Formula & Symmetry & System & Theory & Remark & Result \\
\hline
HgBiOS & C2 & - & r²SCAN & - & softest optical mode frequency at q = 0 (negative if unstable) 11.02 1/cm; mean electronic dielectric constant ε$_{∞}$ 8.467; direction-averaged n(0) 2.910 \\
MnFePt & Imm2 & - & GGA-PBEsol & not the ground state; doubtful: the cells may be in different spin or electronic states, so their differences needn't come from the stated change & softest optical mode frequency at q = 0 (negative if unstable) 150.5 1/cm \\
Co$_{2}$PtPdSi$_{2}$ & P4mm & +0.75% [110] uniaxial strain & GGA-PBEsol & - & softest optical mode frequency at q = 0 (negative if unstable) 99.51 1/cm \\
In$_{3}$GaSeS$_{3}$ & Pm & ε$_{biax}$ = -2% in the (001) plane & HSE & - & softest optical mode frequency at q = 0 (negative if unstable) 44.22 1/cm \\
Cu$_{3}$TaS$_{2}$Te$_{2}$ & Cmm2 & 6 GPa & GGA-PBEsol & - & softest optical mode frequency at q = 0 (negative if unstable) 61.85 1/cm \\
Sn$_{6}$SiC & P3m1 & ε$_{biax}$ = +1.5% in the (0001) plane & GFN1-xTB (tight binding) & - & softest optical mode frequency at q = 0 (negative if unstable) -32.88 1/cm \\
COS & R3m & - & rVV10 & - & softest optical mode frequency at q = 0 (negative if unstable) 105.0 1/cm \\
BaSrGe$_{4}$As$_{4}$ & P2/m & - & rVV10 & - & softest optical mode frequency at q = 0 (negative if unstable) 55.74 1/cm \\
Ti$_{2}$NiAl$_{3}$ & R$\bar{3}$m & cell parameters taken from Ti$_{2}$PdAl$_{3}$ & HISS & - & softest optical mode frequency at q = 0 (negative if unstable) 106.0 1/cm \\
Zn$_{2}$SeCl$_{2}$ & P$\bar{3}$m1 & - & r2SCAN+D3(BJ) & - & softest optical mode frequency at q = 0 (negative if unstable) 67.56 1/cm \\
ordered Cs$_{0.6}$Li$_{0.4}$Br & Imm2 & - & GGA-PBEsol & - & softest optical mode frequency at q = 0 (negative if unstable) 30.61 1/cm; mean electronic dielectric constant ε$_{∞}$ 3.100; direction-averaged n(0) 1.761 \\
Pd2AuAl3 & P4/mmm & - & HSE & - & softest optical mode frequency at q = 0 (negative if unstable) 50.07 1/cm \\
Rh$_{3}$Cu$_{6}$InSn$_{2}$ & C2/m & +3% shear, axes [010] and [100] & PET-OMat-S (machine-learned potential) & - & softest optical mode frequency at q = 0 (negative if unstable) 62.17 1/cm \\
D022 Pd$_{3}$In & - & - & PET-OMat-S (machine-learned potential) & - & softest optical mode frequency at q = 0 (negative if unstable) 122.4 1/cm \\
MgLu$_{3}$Y$_{2}$ & P4/mmm & - & vdW-DF2 & - & softest optical mode frequency at q = 0 (negative if unstable) 43.76 1/cm \\
In$_{3}$Al$_{2}$Sb$_{3}$As$_{2}$ & R3m & - & GGA-PBEsol & - & softest optical mode frequency at q = 0 (negative if unstable) 26.39 1/cm \\
GdIr$_{2}$Ga$_{2}$ & I4/mmm & -1% [001] uniaxial strain & HSE & - & softest optical mode frequency at q = 0 (negative if unstable) 84.05 1/cm \\
CaSb$_{2}$ & P2$_{1}$/m & - & MACE-MPA-0 (machine-learned potential) & - & softest optical mode frequency at q = 0 (negative if unstable) 48.76 1/cm \\
Cu$_{2}$GeS$_{2}$Te & Imm2 & -2% [010] uniaxial strain & GGA-PBEsol & - & softest optical mode frequency at q = 0 (negative if unstable) 66.89 1/cm \\
Ta$_{2}$FeCoPt$_{4}$ & Cmmm & cell parameters taken from Ta$_{2}$FeCoNi$_{4}$ & PET-OMat-S (machine-learned potential) & - & softest optical mode frequency at q = 0 (negative if unstable) 79.12 1/cm \\
Li$_{3}$UO$_{4}$ & I4/mmm & +1% [100] uniaxial strain & GGA-PBEsol & - & softest optical mode frequency at q = 0 (negative if unstable) 158.8 1/cm \\
ScZr$_{3}$ & P4/mmm & cell parameters taken from YZr$_{3}$ & GGA-PBEsol & - & softest optical mode frequency at q = 0 (negative if unstable) 76.91 1/cm; phonon contribution to the basal-plane electrical resistivity at 300 K 92.95 μΩ·cm; ρ$_{c}$ (phonon-limited, 300 K) 113.3 μΩ·cm; electron-phonon coupling constant λ 1.290; electronic mean free path ℓ at 300 K 1.543 nm \\
TiRu$_{2}$RhAl$_{2}$ & Cmmm & - & GGA-PBEsol & - & softest optical mode frequency at q = 0 (negative if unstable) 135.0 1/cm \\
TiRe$_{3}$S$_{5}$Te$_{3}$ & P3m1 & - & r2SCAN+D3(BJ) & - & softest optical mode frequency at q = 0 (negative if unstable) 15.96 1/cm \\
PbZn$_{3}$SSe$_{3}$ & P3m1 & cell parameters taken from CdZn$_{3}$SSe$_{3}$ & HSE & - & softest optical mode frequency at q = 0 (negative if unstable) -28.00 1/cm \\
MnRuNiAl & F-43m & +1.5% uniaxial strain along [001] & SevenNet-0 (machine-learned potential) & - & softest optical mode frequency at q = 0 (negative if unstable) 126.3 1/cm \\
Y2PdAg & P4/mmm & - & optB88-vdW & - & softest optical mode frequency at q = 0 (negative if unstable) 75.54 1/cm \\
CuSn4 & Ccce & +2% uniaxial strain along [010] & HSE & - & softest optical mode frequency at q = 0 (negative if unstable) 35.27 1/cm \\
Zr3N2 & R-3m & at 1.5 GPa & PET-OMat-S (machine-learned potential) & - & softest optical mode frequency at q = 0 (negative if unstable) 108.7 1/cm \\
Bi$_{2}$O$_{2}$S & P$\bar{3}$m1 & ε$_{biax}$ = +1% in the (0001) plane & AM05 & - & softest optical mode frequency at q = 0 (negative if unstable) 68.66 1/cm \\
Hf2RuCu & Fm-3m & -1.6% uniaxial strain along [110] & PET-OMAD-S (machine-learned potential) & - & softest optical mode frequency at q = 0 (negative if unstable) 93.82 1/cm \\
Cd2Cu2SiGe & P-6m2 & - & HSE & - & softest optical mode frequency at q = 0 (negative if unstable) -47.59 1/cm \\